First-principles data

crystal & symmetry & case & theory & remark & result \\
\hline
Ni2Al9 & P21/c & neutral Ni vacancy, 44-atom cell & hybrid DFT (HSE06) & - & density of states within about 0.4 eV of the Fermi level 0.279 states/eV per atom \\
NaAg2Cl3 & I4/mmm & (100) surface, 5.8 Å film & AM05 & doubtful: it includes the strain energy of another functional's geometry & surface energy 0.38 J/m2 \\
LiLuTe2 & P-3m1 & neutral Li vacancy, 36-atom cell & PBEsol+D3(BJ) & - & theoretical widest gap near the Fermi level 0.951 eV; theoretical gap between filled and empty levels 0.000 eV \\
CuAlSe2 & R3m & (11-20) surface, 9.9 Å film & HSEsol & doubtful: this k-mesh is coarse for a metal & electron affinity 4.43 eV \\